First-principles data

ωB97M-V//ωB97X-D3(BJ) run on gas-phase dissociative ionization e⁻ + TiF4(OMe2) → TiF4 + Me2O⁺ + 2 e⁻ (remark: not checked against measurements) finished: thermodynamic threshold energy at 0 K = 10.37 eV
PBE0-D3(BJ)//ωB97X-D3(BJ) run on dissociative attachment process e + TiCl(OH) → Cl⁻ + Ti(OH) in the gas phase (remark: not checked against measurements; a ground state's spin is unsure) finished: thermodynamic threshold energy at 0 K = 1.59 eV
r2SCAN-D4//ωB97X-D3(BJ) run on gas-phase electron-impact dissociative ionization GaF2Br + e⁻ → F⁺ + GaFBr + 2e⁻ (remark: not checked against measurements) finished: thermodynamic threshold energy at 0 K = 22.57 eV
PBE0-D3(BJ)//ωB97X-D3(BJ) run on polar dissociation of an isolated SiH2FCl molecule to SiHFCl⁺ and H⁻ by electron impact (remark: not checked against measurements) finished: thermodynamic threshold energy at 0 K = 11.33 eV